Simulation summary

Q: What does DD-PBE0 on HSE06 geometries give for magnesium at the hafnium position neighboring fluorine at the oxygen position (Mg_Hf–F_O) in ferroelectric orthorhombic HfO2 (charge 0, spin 1/2, on the O site with 3 Hf at a mean 2.10 Å, about C1 symmetry, nucleus: Hf with 7 O at 2.02 to 2.24 Å, 2.24 Å from the atom with the most spin) (remark: this charge is never the stable one; the electron may be partly the host's own; the isotropic part lacks core polarization)?
A: The isotropic component of the ¹⁷⁷Hf hyperfine tensor is -15.4 MHz and the axial part (A∥ − A_iso)/2 of the ¹⁷⁷Hf hyperfine tensor is 0.31 MHz.